Computed values

When gaseous SbH2(NEtMe) (name: (ethylmethylamido)dihydridoantimony) is calculated with CCSD(T)//ωB97X-D3(BJ) (remark: not checked against measurements), the vertical IE is 8.21 eV. We ran ωB97M-V//ωB97X-D3(BJ) on gaseous SbO(OH) (name: hydroxooxoantimony) (remark: not checked against measurements) and found that its vertical IE is 10.05 eV, its adiabatic ionisation energy is 9.69 eV, its VEA is 1.12 eV, its electron affinity E(optimized neutral) − E(optimized anion) is 1.34 eV and its VDE (anion) is 1.47 eV. We ran B2GP-PLYP-D3(BJ)//ωB97X-D3(BJ) on gaseous GaFCl (name: chlorofluorogallium) (remark: not checked against measurements) and found that its vertical IE is 9.78 eV, its adiabatic ionisation energy is 8.61 eV, its VEA is 2.37 eV, its electron affinity E(optimized neutral) − E(optimized anion) is 2.95 eV and its VDE (anion) is 3.49 eV. When gaseous tBuI (name: tert-butyl iodide) is calculated with PBE0-D3(BJ)//ωB97X-D3(BJ), the vertical IE is 8.90 eV and the adiabatic ionisation energy is 8.72 eV. We ran ωB97M-V//ωB97X-D3(BJ) on gaseous n-C3F7OCF=CF2 (name: perfluoro(propyl vinyl ether)) and found that its vertical IE is 10.40 eV, its adiabatic ionisation energy is 9.38 eV and its electron affinity E(optimized neutral) − E(optimized anion) is 0.43 eV. When gaseous RuOBr4 (name: tetrabromooxoruthenium) is calculated with r²SCAN-D4//ωB97X-D3(BJ) (remark: not checked against measurements), the vertical IE is 9.07 eV, the adiabatic ionization potential with rearrangement of the cation is 9.39 eV, the VEA is 3.42 eV, the electron affinity E(optimized neutral) − E(optimized anion) is 4.12 eV and the VDE (anion) is 4.27 eV. When gaseous RuO3F2 (name: difluorotrioxoruthenium) is calculated with CCSD(T)//ωB97X-D3(BJ) (remark: not checked against measurements), the vertical IE is 13.33 eV, the electron affinity E(optimized neutral) − E(optimized anion) is 4.76 eV and the VDE (anion) is 5.00 eV. We ran B2GP-PLYP-D3(BJ)//ωB97X-D3(BJ) on gaseous BH3(NH3) (name: amminetrihydridoboron) (remark: not checked against measurements) and found that its vertical IE is 10.64 eV and its adiabatic ionisation energy is 9.12 eV. When gaseous InMe2(NHtBu) (name: (tert-butylamido)dimethylindium) is calculated with ωB97M-V//ωB97X-D3(BJ) (remark: not checked against measurements), the vertical IE is 7.86 eV, the adiabatic ionisation energy is 7.24 eV, the electron affinity E(optimized neutral) − E(optimized anion) is 0.27 eV and the VDE (anion) is 1.06 eV. When gaseous C2F3I (name: trifluoroiodoethylene) is calculated with r²SCAN-D4//ωB97X-D3(BJ) (remark: this method's mean absolute error is over its lab check's limit), the vertical IE is 9.15 eV. When gaseous NH2I (name: iodoamine) is calculated with ωB97M-V//ωB97X-D3(BJ), the vertical IE is 9.31 eV. When gaseous SnOI2 (name: diiodooxotin) is calculated with PBE0-D3(BJ)//ωB97X-D3(BJ) (remark: not checked against measurements), the vertical IE is 9.30 eV, the adiabatic ionisation energy is 8.93 eV and the electron affinity E(optimized neutral) − E(optimized anion) is 3.03 eV. We ran r²SCAN-D4//ωB97X-D3(BJ) on gaseous W(tBu)F5 (name: (tert-butyl)pentafluorotungsten) (remark: not checked against measurements) and found that its vertical IE is 9.88 eV, its adiabatic ionisation energy (cation relaxes to weakly associated fragments) is 8.24 eV, its VEA is 1.85 eV, its electron affinity E(optimized neutral) − E(optimized anion) is 2.39 eV and its VDE (anion) is 2.89 eV. When gaseous SiH(OEt)2 (name: diethoxohydridosilicon) is calculated with PBE0-D3(BJ)//ωB97X-D3(BJ) (remark: not checked against measurements), the vertical IE is 7.56 eV, the adiabatic ionisation energy is 6.24 eV, the VEA is 0.32 eV, the electron affinity E(optimized neutral) − E(optimized anion) is 1.20 eV and the VDE (anion) is 1.92 eV. We ran ωB97M-V//ωB97X-D3(BJ) on gaseous CoFCl2 (name: dichlorofluorocobalt) (remark: not checked against measurements) and found that its vertical IE is 11.79 eV, its adiabatic ionization potential with rearrangement of the cation is 10.70 eV, its VEA is 4.00 eV and its electron affinity E(optimized neutral) − E(optimized anion) is 4.42 eV. We ran B2GP-PLYP-D3(BJ)//ωB97X-D3(BJ) on gaseous W(CO)4(NH3) (name: amminetetracarbonyltungsten) (remark: not checked against measurements) and found that its vertical IE is 7.65 eV, its adiabatic ionisation energy is 7.52 eV, its VEA is 0.98 eV, its electron affinity E(optimized neutral) − E(optimized anion) is 1.23 eV and its VDE (anion) is 1.51 eV. We ran r²SCAN-D4//ωB97X-D3(BJ) on gaseous RhCp(C2Me2)(CO) (name: (2-butyne)(carbonyl)(cyclopentadienyl)rhodium) (remark: not checked against measurements) and found that its vertical IE is 7.15 eV, its adiabatic ionisation energy is 6.78 eV, its adiabatic electron affinity EA_ad (anion undergoes rearrangement) is 0.36 eV and its VDE of the rearranged anion is 2.24 eV. When gaseous AlMe(OEt) (name: ethoxo(methyl)aluminium) is calculated with B2GP-PLYP-D3(BJ)//ωB97X-D3(BJ) (remark: not checked against measurements), the vertical IE is 7.20 eV, the adiabatic ionisation energy is 6.25 eV, the VEA is 0.72 eV, the electron affinity E(optimized neutral) − E(optimized anion) is 1.02 eV and the VDE (anion) is 1.28 eV. We ran PBE0-D3(BJ)//ωB97X-D3(BJ) on gaseous PdH2 (name: palladium dihydride) (remark: not checked against measurements; a species has a lower, rearranged form) and found that its vertical IE is 9.25 eV, its adiabatic ionization potential with rearrangement of the cation is 6.77 eV, its VEA is 2.05 eV and its electron affinity E(optimized neutral) − E(optimized anion) is 2.14 eV. When gaseous InH2(tBu) (name: (tert-butyl)dihydridoindium) is calculated with ωB97M-V//ωB97X-D3(BJ) (remark: not checked against measurements), the vertical IE is 8.53 eV, the adiabatic ionisation energy is 7.53 eV, the VEA is 0.13 eV, the electron affinity E(optimized neutral) − E(optimized anion) is 0.57 eV and the VDE (anion) is 1.24 eV. We ran r²SCAN-D4//ωB97X-D3(BJ) on gaseous C2HF3 (name: trifluoroethylene) (remark: this method's mean absolute error is over its lab check's limit) and found that its vertical IE is 10.13 eV. When gaseous Zr(GeH3)Cl3 (name: trichloro(germyl)zirconium) is calculated with r²SCAN-D4//ωB97X-D3(BJ) (remark: not checked against measurements), the vertical IE is 9.35 eV, the adiabatic ionisation energy is 8.70 eV, the VEA is 1.29 eV, the electron affinity E(optimized neutral) − E(optimized anion) is 1.78 eV and the VDE (anion) is 2.13 eV. We ran r²SCAN-D4//ωB97X-D3(BJ) on gaseous InCl2(OH2) (name: aquadichloroindium) (remark: not checked against measurements) and found that its vertical IE is 8.63 eV, its adiabatic ionisation energy is 7.38 eV, its VEA is 2.15 eV, its electron affinity E(optimized neutral) − E(optimized anion) is 3.07 eV and its VDE (anion) is 3.78 eV. When gaseous [ZnF2]2 (name: zinc difluoride dimer) is calculated with ωB97M-V//ωB97X-D3(BJ) (remark: probably too low, as the hole spreads too widely), the vertical IE is 13.23 eV.